ruthenium (Ru) [P6<sub>3</sub>/mmc], interstitial phosphorus diffusion, in the slowest direction, within the (001) plane by RPBE + harmonic transition-state theory on rescaled r²SCAN geometries and vibrations (remark: not checked against measurements; the small cell strains the interstitial, raising its energy; the small cell strains the saddle, raising its energy; most of the impurity would be trapped at vacancies, so a measured diffusivity would be lower) → log10 of the diffusivity in m²/s (100 °C) -19.2, log10 of the diffusivity in m²/s (400 °C) -13.4, log10 of the diffusivity in m²/s (800 °C) -10.6, activation energy of diffusion (Arrhenius slope at 400 °C) 0.97 eV, log10 of the diffusion prefactor D0 in m²/s (400 °C) -6.1